substrate-free ZrO2 film with a thickness of 8 cation layers, cut parallel to the (101) plane of the polar Pca21 crystal, polar along c, each face carrying 3 × 2 F in place of 3 O per 37 Å²; r²SCAN+rVV10 (remark: not checked against measurements; it may have no barrier to the lower form; only metastable); layer-averaged cation Bader charge (cation layer 7, numbered from the positive face of the polarisation) 2.72 e; layer-averaged cation Bader charge (cation layer 8, numbered from the positive face of the polarisation) 2.75 e
substrate-free Hf0.5Zr0.5O2 film 12 cation layers thick, cut parallel to the (110) plane of the monoclinic P21/c crystal, interleaved Hf and Zr atomic planes, adsorbate-free; r²SCAN+rVV10 (remark: not checked against measurements); average Bader charge on the cations of cation plane 7, counting from the surface of higher vacuum energy 2.66 e; average Bader charge on the cations of cation plane 8, counting from the surface of higher vacuum energy 2.66 e; average Bader charge on the cations of cation plane 9, counting from the surface of higher vacuum energy 2.66 e; average Bader charge on the cations of cation plane 10, counting from the surface of higher vacuum energy 2.66 e; average Bader charge on the cations of cation plane 11, counting from the surface of higher vacuum energy 2.64 e; average Bader charge on the cations of cation plane 12, counting from the surface of higher vacuum energy 2.58 e
a free-standing (101) film of 8 cation layers cut from polar orthorhombic (Pca21) HfO2, polar axis c, with 3 H2O taken up on each face per 36 Å² cell; r²SCAN+rVV10 (remark: not checked against measurements; it may have no barrier to the lower form; only metastable); layer-averaged cation Bader charge (cation layer 7, numbered from the positive face of the polarisation) 2.67 e; layer-averaged cation Bader charge (cation layer 8, numbered from the positive face of the polarisation) 2.68 e